First-principles data

Calculations on a Tc_Al center in α-Al₂O₃ (R-3c, no. 167) (charge +3, spin 1/2, about C1 symmetry, nucleus: Al with 6 O at 1.81 to 2.08 Å, 3.61 Å from the atom with the most spin) with HSE06 yield a ²⁷Al quadrupolar coupling constant of 4.69 MHz, a η of 0.12, a Voronoi spin population of the atom of 0.004 electrons, a s-orbital spin population in the atom's PAW sphere of 0.001 electrons, a spin-up minus spin-down p occupation in the atom's PAW sphere of 0.001 electrons and an integrated d spin density inside the atomic PAW sphere of 0.001 electrons.
Calculations on Mg on Al's site next to Mg on Al's site in wurtzite AlN (P63mc) (charge 0, spin 1, about Cs symmetry, nucleus: Al with 4 N at 1.89 to 1.90 Å, 5.76 Å from the atom with the most spin) with HSE06 yield a ²⁷Al quadrupolar coupling constant of 1.14 MHz, a η of 0.32, a Voronoi spin population of the atom of -0.004 electrons, a s-orbital spin population in the atom's PAW sphere of 0.001 electrons, a spin-up minus spin-down p occupation in the atom's PAW sphere of -0.001 electrons and an integrated d spin density inside the atomic PAW sphere of -0.001 electrons.
With HSE06, we obtain for the (Al_Si–Naᵢ) defect complex in alpha-quartz O₂Si (charge +1, spin 1/2, about C1 symmetry, nucleus: Al with 4 O at 1.68 to 1.81 Å, part of the defect, 1.81 Å from the atom with the most spin) (remark: HSE06, which gave the structure, may spread the hole too far) a ²⁷Al quadrupolar coupling constant of 13.0 MHz, a η of 0.77, a Voronoi spin population of the atom of -0.013 electrons, a s-orbital spin population in the atom's PAW sphere of -0.003 electrons, a spin-up minus spin-down p occupation in the atom's PAW sphere of -0.007 electrons and an integrated d spin density inside the atomic PAW sphere of -0.003 electrons.
With HSE06, we obtain for the (Al_Zr–Fᵢ) defect complex in monoclinic O₂Zr (charge -1, spin 1/2, about C1 symmetry, nucleus: Al with 5 O at 1.83 to 2.14 Å, part of the defect, 3.62 Å from the atom with the most spin) (remark: this charge is never the stable one) a ²⁷Al quadrupolar coupling constant of 6.83 MHz, a η of 0.38 and a Voronoi spin population of the atom of 0.000 electrons.